amorphous Si3N4 with 4.3 NH2 and 4.3 NH per nm² versus amorphous SiO2 with 4.1 OH per nm², initial uptake of tricarbonyl(trimethylenemethane)ruthenium after the inhibitor acetylacetone (enol) (100 Pa; a full layer wherever it stays), precursor at 10 Pa | transition-state theory on HSE06-D3(BJ)//r²SCAN+rVV10 (no better than guessing on published processes) (remark: r2SCAN+rVV10 missed its lab check on sticking probabilities; first steps on ideal surfaces, not a film's selectivity; one patch of a glass that a learned potential made; the limits are for a further step that takes 1 s or no time; the reference surface relaxed to a lower form; the slab has a lower form; this approach missed its lab check on selectivity) | lower bound on log10 of the Si3N4:SiO2 uptake-rate ratio at 150 °C: -5.6 | lower bound on log10 of the Si3N4:SiO2 uptake-rate ratio at 250 °C: -6.3 | lower bound on log10 of the Si3N4:SiO2 uptake-rate ratio at 350 °C: -5.0 | upper end of the estimated range of log10 of the Si3N4-to-SiO2 uptake rate ratio at 150 °C: -2.3 | upper end of the estimated range of log10 of the Si3N4-to-SiO2 uptake rate ratio at 250 °C: 0.5 | upper end of the estimated range of log10 of the Si3N4-to-SiO2 uptake rate ratio at 350 °C: 2.7